Si(110):H (one H per top Si atom) plus 9.6 nm⁻² of extra H, recoil ejection of SiH3 from the surface, kick along the outward normal to the group SiH3 as a whole, which has 1 Si-Si bond to the surface and whose Si lies 2.44 Å below the highest atom, 1.25 nm² cell at 0 K, one trajectory after a recoil of 8.292 eV; r2SCAN molecular dynamics; force on the SiH3 group directed back towards the surface at 118.01 fs: 0.63 eV/Å; force on the SiH3 group directed back towards the surface at 131.8 fs: 0.35 eV/Å